r²SCAN run on intermetallic Al3Sc (space group Pm-3m), Cl in an interstitial position (Cl_i), preferred site, Cl with 4 Al and 2 Sc as neighbors, host Al displaced from regular lattice positions finished: d_min(Cl-Al) = 2.21 Å, d_min(Cl-Sc) = 2.62 Å, off-centre distance of chlorine from the closest ideal aluminum site (vacated) = 1.25 Å
r²SCAN run on Cl substituting for Cu at the (211) twin boundary in θ-CuAl2, 2.71 solute atoms per nm² (remark: may include another fault beside the boundary; the solute changed the boundary's structure) finished: minimum Cl–Al separation = 2.35 Å, Cl solute Bader net charge = -1.11 e, expansion normal to the boundary relative to the clean boundary = 0.27 Å